Within DFT (PBEsol), trigonal HfNb2Ru3N6 (P312) (remark: without LO-TO splitting) is found to have a highest Γ-point phonon frequency of 634 cm-1. trigonal Cs3F2Br (P-3m1) (-4.5% isotropic strain within the (10-10) plane) was studied in r2SCAN meta-GGA (remark: without LO-TO splitting), where its highest Γ-point phonon frequency equals 207 cm-1.